Relaxed structures from a DFT study of Zn on Cu's site next to Zn on Cu's site in Cu2O (Pn-3m)

They can include metastable forms and reference structures, such as a clean host or a free molecule. Learned potentials proposed many of the starting structures, and made any amorphous part.

A periodic cell (Cu78O40Zn2), relaxed in r2SCAN:
120
Lattice="-8.4939 4.2469 8.4939 8.4939 -8.4939 4.2469 8.4939 4.2469 8.4939" pbc="T T T"
Cu 1.013 -1.123 1.05
O 2.142 -2.106 2.129
Cu 3.241 -1.054 3.17
Cu 0.905 0.978 3.245
O 4.263 -4.232 4.19
O 4.322 0.064 4.159
O -0.078 -0.052 4.395
Cu 7.423 -7.439 5.285
Cu 5.309 -5.284 5.278
Cu 3.242 -3.167 5.281
Cu 7.436 -3.164 5.303
Cu 5.322 -1.022 5.259
Cu 3.216 1.051 5.254
Cu 1.086 -1.07 5.378
Cu -1.134 1.058 5.403
O 6.367 -6.348 6.338
O 6.325 -2.128 6.339
O 2.102 2.062 6.319
O 6.334 2.174 6.3
O 2.247 -2.079 6.374
O -2.213 2.137 6.418
Cu 9.51 -3.259 7.427
Cu 5.282 -3.165 7.446
Cu 7.393 -1.118 7.438
Cu -3.268 1.016 7.429
Cu 1.071 1.041 7.446
Cu 5.333 1.096 7.406
Cu -5.473 2.975 7.358
Cu 3.139 3.155 7.374
Cu 7.4 3.211 7.386
Cu 7.389 -5.299 7.45
Cu 1.173 -3.064 7.489
Cu -1.044 -1.047 7.506
Cu 3.287 -1.017 7.455
Cu -1.143 3.199 7.473
O -4.446 4.035 8.414
O 4.212 -4.183 8.543
O 8.427 -4.246 8.546
O 8.467 -0.11 8.534
O 4.344 0.03 8.534
O -0.038 4.241 8.509
O 0.035 0.01 8.561
Cu 9.513 -5.346 9.547
Cu 11.645 -3.252 9.506
Cu 7.463 1.057 9.528
Cu -3.281 3.058 9.462
Cu 1.056 3.19 9.548
Cu 5.309 3.229 9.472
Cu 5.252 -5.279 9.588
Cu 7.377 -3.197 9.638
Cu 3.186 -3.11 9.639
Cu 5.341 -1.068 9.632
Cu 9.553 -1.145 9.59
Cu -1.036 1.102 9.581
Cu 3.241 1.082 9.566
Cu 1.115 -1.013 9.651
O 6.44 2.22 10.508
O 10.642 -2.193 10.632
O -2.117 2.189 10.595
O 2.152 2.152 10.596
O 6.319 -2.17 10.744
O 2.175 -2.042 10.754
Cu -3.163 1.099 11.649
Cu 5.432 1.188 11.638
Cu 3.235 3.2 11.65
Cu 5.199 -3.326 11.686
Cu 9.541 -3.222 11.686
Cu 13.752 -3.159 11.676
Cu 1.034 -3.15 11.69
Cu 7.457 -1.079 11.699
Cu 11.69 -1.081 11.659
Cu -1.062 -0.997 11.714
Cu 3.279 -0.888 11.702
Cu 1.12 1.084 11.684
Cu 9.578 1.076 11.686
Cu 7.439 3.201 11.694
Cu -1.06 3.26 11.655
Cu 1.107 5.338 11.677
Cu 5.33 5.324 11.656
Cu -2.997 5.402 11.686
O 12.673 -4.256 12.681
O 8.504 0.023 12.742
O 4.33 4.216 12.723
O 0.026 4.281 12.736
O 0.044 0.044 12.754
O 4.454 0.133 12.756
Cu 3.166 5.211 13.733
Cu 11.676 -3.171 13.78
Zn 5.125 -1.41 13.759
Cu 0.968 -1.14 13.817
Cu 9.598 -1.021 13.8
Cu 3.263 1.102 13.771
Cu 7.512 1.119 13.847
Cu 1.037 3.146 13.777
Cu 5.364 3.171 13.837
Cu -1.075 5.345 13.763
Cu 7.591 -3.081 13.882
Zn 3.525 -3.114 14
O 1.943 -2.305 14.846
O 2.065 2.027 14.819
O 1.991 6.185 14.75
O 10.666 -2.085 14.864
O 6.617 -1.927 14.934
O 6.407 2.118 14.936
Cu 2.983 -1.126 15.887
Cu 11.698 -1.016 15.942
Cu 5.272 1.08 15.949
Cu 3.121 3.088 15.892
Cu 0.986 5.169 15.899
Cu 7.629 -0.861 15.996
O 4.151 -0.058 16.867
O 4.157 4.175 16.954
O -0.008 8.47 16.967
O 8.603 0.211 17.116
Cu 5.239 -1.058 17.965
Cu 3.137 5.266 18.039
Cu 9.54 -1.046 18.065
Cu 7.45 1.196 18.144
Cu 5.251 3.189 18.05
O 6.321 2.207 19.175

A periodic cell (Cu78O40Zn2, charge +2), relaxed in HSEsol:
120
Lattice="-8.4545 4.2272 8.4545 8.4545 -8.4545 4.2272 8.4545 4.2272 8.4545" pbc="T T T"
Cu 1.056 -1.059 1.059
O 2.094 -2.133 2.113
Cu 1.013 1.03 3.121
Cu 3.149 -1.079 3.167
O 4.238 -4.215 4.236
O -0.025 -0.013 4.21
O 4.194 0.001 4.225
Cu 7.401 -7.388 5.292
Cu 5.29 -5.276 5.292
Cu 3.166 -3.166 5.283
Cu 7.403 -3.162 5.281
Cu 1.031 -1.068 5.27
Cu 5.272 -1.052 5.284
Cu -1.068 1.045 5.276
Cu 3.165 1.042 5.307
O 6.338 -6.342 6.349
O 2.1 -2.106 6.328
O 6.338 -2.112 6.333
O -2.106 2.109 6.338
O 2.138 2.119 6.355
O 6.339 2.149 6.361
Cu 7.403 -5.292 7.401
Cu 1.044 -3.16 7.388
Cu 5.29 -3.178 7.39
Cu 9.512 -3.176 7.394
Cu -1.079 -1.053 7.384
Cu 3.169 -1.067 7.385
Cu 7.402 -1.067 7.39
Cu -3.166 1.063 7.403
Cu 1.055 1.056 7.395
Cu 5.299 1.063 7.404
Cu -5.287 3.175 7.395
Cu -1.059 3.168 7.403
Cu 3.187 3.185 7.422
Cu 7.411 3.195 7.417
O 4.238 -4.239 8.446
O -0.011 -0.001 8.443
O 4.24 -0.016 8.434
O 8.475 -0.026 8.442
O 8.49 -4.252 8.455
O -4.222 4.225 8.452
O -0.011 4.228 8.466
Cu 5.291 -5.292 9.507
Cu 9.538 -5.295 9.518
Cu 3.175 -3.18 9.493
Cu 7.418 -3.19 9.511
Cu 11.632 -3.146 9.529
Cu 1.051 -1.063 9.489
Cu 5.293 -1.076 9.494
Cu 9.521 -1.065 9.521
Cu 3.187 1.042 9.487
Cu 7.411 1.032 9.493
Cu -1.059 1.06 9.506
Cu -3.166 3.164 9.507
Cu 1.055 3.172 9.514
Cu 5.299 3.164 9.506
O 2.115 -2.115 10.542
O 6.339 2.078 10.549
O 6.346 -2.13 10.557
O 10.57 -2.112 10.594
O -2.106 2.119 10.571
O 2.138 2.108 10.555
Cu 1.067 -3.162 11.615
Cu 5.289 -3.182 11.614
Cu 9.505 -3.164 11.648
Cu 13.747 -3.151 11.643
Cu 3.178 -1.081 11.607
Cu 7.393 -1.075 11.622
Cu -1.036 -1.037 11.626
Cu 11.63 -1.047 11.644
Cu 5.312 0.989 11.596
Cu 9.495 1.036 11.628
Cu -3.164 1.065 11.63
Cu 1.084 1.069 11.618
Cu 7.388 3.144 11.605
Cu -1.068 3.182 11.633
Cu 3.165 3.185 11.603
Cu -3.201 5.284 11.639
Cu 1.031 5.295 11.639
Cu 5.272 5.28 11.625
O 0.02 -4.201 12.695
O 12.694 -4.211 12.703
O 0.036 0.025 12.682
O 4.198 0.002 12.705
O 8.436 -0.018 12.689
O -0.025 4.241 12.7
O 4.194 4.226 12.684
Zn 3.175 1.352 13.447
Cu 3.161 -3.179 13.72
Cu 1.057 -1.051 13.742
Cu 5.278 -1.062 13.747
Cu 9.498 -1.067 13.749
Cu 7.383 1.051 13.732
Cu 5.254 3.17 13.726
Cu 3.149 5.306 13.742
Cu 7.376 -3.174 13.753
Cu 11.624 -3.16 13.751
Cu 1.013 3.197 13.788
Cu -1.067 5.31 13.759
O 2.131 -2.095 14.811
O 6.309 -2.117 14.82
O 10.554 -2.121 14.809
O 2.131 2.095 14.78
O 6.31 2.117 14.772
O 2.094 6.36 14.796
Cu 5.278 1.062 15.844
Cu 7.383 -1.05 15.859
Cu 11.621 -1.061 15.854
Cu 3.161 3.179 15.871
Cu 1.056 5.286 15.85
Zn 3.175 -1.353 16.144
O 4.198 -0.002 16.886
O 8.437 0.018 16.903
O 4.233 4.23 16.912
Cu 5.311 -0.989 17.996
Cu 9.496 -1.036 17.963
Cu 7.393 1.075 17.969
Cu 5.289 3.182 17.977
Cu 3.167 5.28 17.968
O 6.346 2.13 19.034

A periodic cell (Cu78O40Zn2, charge +1, net moment 1 μB), relaxed in HSEsol:
120
Lattice="-8.4545 4.2272 8.4545 8.4545 -8.4545 4.2272 8.4545 4.2272 8.4545" pbc="T T T"
Cu 1.043 -1.065 1.058
O 2.12 -2.095 2.117
Cu 3.189 -1.039 3.152
Cu 0.93 1.018 3.228
O 4.23 -4.219 4.195
O 4.259 0.053 4.154
O -0.066 -0.044 4.322
Cu 5.275 -1.023 5.243
Cu 7.388 -7.393 5.276
Cu 5.276 -5.272 5.268
Cu 3.198 -3.162 5.268
Cu 7.365 -3.142 5.273
Cu 1.059 -1.068 5.328
Cu -1.115 1.047 5.347
Cu 3.181 1.056 5.25
O 6.331 -6.327 6.327
O 2.177 -2.093 6.341
O 6.294 -2.096 6.324
O 2.104 2.085 6.311
O 6.338 2.139 6.314
O -2.167 2.127 6.377
Cu 7.366 -5.275 7.409
Cu 5.262 -3.153 7.404
Cu 9.465 -3.184 7.402
Cu 1.126 -3.119 7.428
Cu -1.046 -1.083 7.422
Cu 7.368 -1.073 7.392
Cu 3.224 -1.039 7.405
Cu -3.213 1.038 7.409
Cu 1.069 1.03 7.394
Cu 5.306 1.071 7.387
Cu -5.339 3.093 7.384
Cu -1.07 3.159 7.412
Cu 3.151 3.154 7.366
Cu 7.4 3.185 7.383
O 0.026 4.197 8.44
O 4.213 -4.199 8.48
O 8.418 -4.228 8.481
O 0.032 -0.032 8.467
O 4.282 0.006 8.469
O 8.444 -0.05 8.459
O -4.309 4.152 8.465
Cu 5.253 -5.271 9.531
Cu 9.485 -5.3 9.511
Cu 11.615 -3.202 9.476
Cu 5.305 -1.062 9.549
Cu 9.512 -1.091 9.513
Cu -1.026 1.039 9.506
Cu 3.209 1.056 9.512
Cu 7.414 1.054 9.482
Cu -3.179 3.106 9.476
Cu 1.086 3.149 9.501
Cu 5.286 3.195 9.461
Cu 7.369 -3.177 9.558
Cu 3.178 -3.142 9.559
Cu 1.096 -1.051 9.558
O -2.086 2.11 10.548
O 6.377 2.159 10.499
O 6.312 -2.137 10.644
O 10.585 -2.138 10.556
O 2.145 2.104 10.566
O 2.158 -2.077 10.652
Cu 1.065 -3.151 11.649
Cu 9.531 -3.196 11.611
Cu 13.714 -3.166 11.613
Cu 7.404 -1.065 11.643
Cu 11.629 -1.063 11.607
Cu -1.077 -1.026 11.624
Cu -3.153 1.059 11.602
Cu 1.066 1.073 11.621
Cu 5.342 1.126 11.59
Cu 9.516 1.069 11.627
Cu -1.045 3.183 11.602
Cu 3.198 3.17 11.614
Cu 7.386 3.172 11.634
Cu -3.067 5.316 11.588
Cu 1.078 5.301 11.617
Cu 5.288 5.291 11.613
Cu 5.247 -3.233 11.657
Cu 3.221 -0.982 11.665
O 12.649 -4.23 12.647
O 0.006 -4.224 12.682
O -0.02 0.043 12.669
O 8.456 0.008 12.683
O 4.316 0.093 12.698
O 4.261 4.212 12.674
O -0.003 4.252 12.659
Cu 7.506 -3.151 13.744
Cu 11.624 -3.162 13.724
Cu 0.951 -1.065 13.746
Cu 9.534 -1.04 13.734
Cu 3.169 1.119 13.711
Cu 1.025 3.172 13.724
Cu 5.301 3.158 13.75
Cu 3.17 5.244 13.715
Cu -1.058 5.306 13.718
Cu 7.417 1.065 13.752
Zn 3.369 -3.06 13.891
Zn 5.09 -1.15 13.899
O 1.954 -2.181 14.802
O 10.592 -2.095 14.793
O 6.503 -2.038 14.805
O 2.058 2.094 14.786
O 6.34 2.087 14.82
O 2.081 6.266 14.768
Cu 3.065 -1.083 15.818
Cu 5.263 1.036 15.85
Cu 3.123 3.145 15.843
Cu 1.032 5.226 15.841
Cu 7.529 -0.991 15.895
Cu 11.635 -1.037 15.861
O 4.185 -0.049 16.847
O 4.185 4.194 16.902
O 8.527 0.089 16.972
Cu 5.265 -1.055 17.937
Cu 9.531 -1.05 17.985
Cu 7.418 1.105 18.004
Cu 5.258 3.165 17.964
Cu 3.149 5.269 17.965
O 6.32 2.133 19.034

A periodic cell (Cu78O40Zn2), relaxed in HSEsol:
120
Lattice="-8.4545 4.2272 8.4545 8.4545 -8.4545 4.2272 8.4545 4.2272 8.4545" pbc="T T T"
Cu 1.032 -1.08 1.051
O 2.111 -2.098 2.128
Cu 3.201 -1.048 3.16
Cu 0.895 0.964 3.252
O 4.289 0.058 4.133
O 4.234 -4.222 4.185
O -0.087 -0.072 4.379
Cu 5.287 -1.022 5.228
Cu 3.199 1.051 5.223
Cu 7.394 -7.398 5.259
Cu 5.28 -5.27 5.26
Cu 3.218 -3.159 5.268
Cu 7.382 -3.152 5.274
Cu 1.075 -1.078 5.357
Cu -1.129 1.04 5.381
O 6.337 -6.327 6.314
O 6.284 -2.117 6.308
O 2.106 2.057 6.299
O 6.334 2.154 6.289
O 2.223 -2.082 6.356
O -2.187 2.124 6.395
Cu 7.361 -5.283 7.416
Cu 5.256 -3.16 7.408
Cu 9.466 -3.224 7.404
Cu 7.358 -1.108 7.386
Cu 3.263 -1.02 7.422
Cu -3.237 1.024 7.413
Cu 1.072 1.029 7.405
Cu 5.32 1.085 7.377
Cu -5.402 2.997 7.355
Cu 3.135 3.146 7.35
Cu -1.109 3.173 7.437
Cu 7.399 3.195 7.358
Cu 1.16 -3.079 7.454
Cu -1.043 -1.067 7.453
O -4.395 4.049 8.428
O 4.203 -4.187 8.498
O 8.402 -4.237 8.5
O 8.438 -0.101 8.462
O 0.033 -0.01 8.496
O 4.318 0.026 8.486
O -0.017 4.214 8.468
Cu 5.291 3.225 9.42
Cu 5.238 -5.267 9.549
Cu 9.478 -5.322 9.512
Cu 11.597 -3.223 9.48
Cu 9.507 -1.129 9.527
Cu -1.034 1.066 9.521
Cu 3.225 1.074 9.515
Cu 7.436 1.053 9.454
Cu -3.239 3.084 9.471
Cu 1.061 3.166 9.508
Cu 7.35 -3.192 9.578
Cu 3.185 -3.113 9.585
Cu 5.312 -1.068 9.574
Cu 1.11 -1.021 9.583
O 6.429 2.216 10.429
O -2.101 2.14 10.55
O 10.581 -2.165 10.578
O 2.14 2.123 10.552
O 6.293 -2.166 10.67
O 2.177 -2.035 10.677
Cu 5.404 1.212 11.549
Cu 9.504 -3.202 11.632
Cu 1.072 -3.13 11.643
Cu 13.696 -3.147 11.615
Cu 7.399 -1.08 11.644
Cu 11.625 -1.073 11.611
Cu -1.061 -1.007 11.648
Cu -3.158 1.074 11.599
Cu 1.093 1.075 11.628
Cu 9.511 1.065 11.632
Cu -1.05 3.206 11.604
Cu 3.21 3.175 11.598
Cu 7.404 3.181 11.63
Cu 1.086 5.305 11.625
Cu 5.303 5.29 11.604
Cu -3.016 5.367 11.61
Cu 5.2 -3.298 11.651
Cu 3.266 -0.903 11.653
O 12.617 -4.219 12.629
O 0.013 -4.227 12.658
O 0.021 0.039 12.689
O 8.448 0.009 12.68
O 4.405 0.196 12.662
O 0.017 4.243 12.67
O 4.294 4.197 12.662
Cu 11.611 -3.152 13.722
Cu 9.535 -1.026 13.738
Cu 3.224 1.13 13.705
Cu 1.035 3.141 13.721
Cu 3.167 5.203 13.684
Cu -1.056 5.31 13.705
Cu 7.512 -3.1 13.788
Zn 3.415 -2.941 13.777
Zn 5.067 -1.274 13.775
Cu 0.952 -1.104 13.772
Cu 7.432 1.079 13.769
Cu 5.325 3.155 13.766
O 2.031 6.192 14.713
O 1.904 -2.262 14.82
O 10.596 -2.079 14.8
O 6.565 -1.946 14.845
O 2.06 2.048 14.777
O 6.356 2.093 14.854
Cu 3.01 -1.125 15.835
Cu 3.113 3.106 15.84
Cu 1.007 5.168 15.822
Cu 11.635 -1.024 15.872
Cu 7.577 -0.907 15.923
Cu 5.251 1.045 15.867
O 4.151 -0.054 16.831
O 4.153 4.176 16.899
O 8.559 0.162 17.021
Cu 5.245 -1.056 17.906
Cu 9.522 -1.049 17.984
Cu 7.42 1.155 18.039
Cu 5.239 3.175 17.973
Cu 3.125 5.257 17.971
O 6.308 2.172 19.064
